DFT results

crystal; symmetry; expt.; theory; formation energy [eV/atom]
CrOCl; I4/m; CrOCl (Pmmn): formation enthalpy = -566.47 kJ/mol (298 K); r²SCAN+rVV10; -1.97
PbZnF6; R-3; -; r2SCAN; -2.29
LiCaPtSb; F-43m; -; PBE; -0.77
Lu3H2O3F; Imm2; -; r²SCAN+rVV10; -3.06
Cs3Lu2Cl9; R3m; -; PBE; -2.24
NaLiOs2O6; Pc; -; r2SCAN; -1.45
FePdO2; R-3m; -; r²SCAN+U; -1.17
NiWO4; P2/c; formation enthalpy = -270.9 kcal/mol (298 K); r2SCAN; -1.99
NaNiF4; Immm; -; r²SCAN+U; -2.26
CaSnN2; R-3m; -; r²SCAN+rVV10; -0.70
CoS; Cccm; CoS (β, P63/mmc): formation enthalpy = -19.8 kcal/mol (298 K); r2SCAN; -0.23
ScVRe; Imma; -; PBE; -0.20